According to HSE06 hybrid DFT, Si(001)/Er3Si5(11-21) heterointerface with Al atoms occupying Si sites (areal density 1.69 × 10¹⁴ cm⁻²) (remark: another sort of site lies lower; an idealized interface; the same calculation in r2SCAN failed its lab check) has an electron Schottky barrier height of 0.70 eV and a SBH for holes of 0.45 eV.
At the r2SCAN+rVV10 level, Au(111) on TiO2(101) (rutile structure) (remark: this method failed a lab check: a work of adhesion's change between two substrates) shows an interfacial cleavage energy of 0.64 J/m², a work of adhesion (capped at twice the metal surface energy) of 0.64 J/m² and a wetting angle θ of 119 deg. Experimentally, Au on TiO2 has a work of adhesion of 0.71 J/m² ((110) face, solid metal particles, ultrahigh vacuum, HRSEM particle shape).
According to r2SCAN meta-GGA, largely disordered Y3Nb on amorphous ZrO2 with 4.5 O/nm² between them (remark: a learned potential made the glass) has a separated-electrode WF of 3.165 eV.
According to r2SCAN+rVV10, P-1 HfZrO4(110) [baddeleyite (110)] on P42/mnm MnO2(100) has a work of separation (WoS) of 1.19 J/m², a d_min (film–substrate) of 1.83 Å and an interface dipole barrier of -1.39 eV.
According to r2SCAN+rVV10 with HSE06 band edges, an YScO3(100) (Pnma)/PbSe(110) (Fm-3m) heterostructure has a barrier height for holes going from YScO3 to PbSe of -2.73 eV.
At the r2SCAN meta-GGA level, the GaN(0001)–ZrAg interface shows an interface energy of 0.28 J/m².
At the r2SCAN+rVV10 level, ThSe(100) (Fm-3m)/BaZrN2(001) (P4/nmm) (remark: this method failed a lab check: work of separation) shows a work of separation (WoS) of 1.40 J/m².
At the r2SCAN+rVV10 with HSE06 band edges level, a Ru(0001) (P6_3/mmc)/MgTa2O6(101) (P4_2/mnm) Schottky contact (remark: this method failed a lab check: a barrier's change between two metals on one substrate) shows a Schottky barrier Φ_n of 0.91 eV and a Schottky barrier Φ_p of 3.53 eV.
According to r2SCAN meta-GGA, the SiGe(001)–TiSb interface has an interface energy of 0.65 J/m².
According to r2SCAN+rVV10, bilayer HfTe3 (remark: this method failed a lab check: work of separation) has a reversible work of separation per unit interface area of 0.38 J/m².
According to r2SCAN meta-GGA, the GaP(001)–Pt7Cu interface has an interface energy of -0.16 J/m².
According to r2SCAN with hybrid band edges, amorphous Ti2Y2O7 on GaN (remark: a learned potential made the glass) has a barrier height for holes going from GaN to Ti2Y2O7 of 1.05 eV.